DFT results

Compound	Space group	Theory	Rigidity modulus [GPa]	Young's modulus [GPa]
magnesium platinum gallium antimonide (Mg$_{3}$Pt$_{6}$Ga$_{2}$Sb)	I4/mmm	DFT (r2SCAN)	40	103